| formula | space group | theory | remark | bulk over shear modulus | longitudinal sound speed [km/s] | transverse sound speed [km/s] | mean sound speed [km/s] | Debye temperature [K] | minimum lattice thermal conductivity [W/(m K)] |
|---|---|---|---|---|---|---|---|---|---|
| Ga4Co2Sc3 | No. 12 | r2SCAN | metallic, and in good metals electrons carry most of the heat | 1.74 | 5.30 | 3.02 | 3.36 | 390 | 0.96 |
| BaSe2O5 | No. 14 | r2SCAN | - | 1.88 | 3.73 | 2.08 | 2.31 | 271 | 0.68 |